First-principles data

| crystal | space group | case | functional | result |
|---|---|---|---|---|
| (0001) Ru3W surface | P6_3/mmc | 8.6 Å slab | PET-OMAD-S (machine-learned potential) | surface energy per unit area 2.71 J m-2 |
| Zr8C3N5 | P1 | neutral vacancy on the carbon sublattice (V_{C}) (site 3 of 3), supercell of 32 atoms | DFT-r2SCAN | electronic density of states near the Fermi level (within about 0.4 eV) 0.261 states/eV per atom |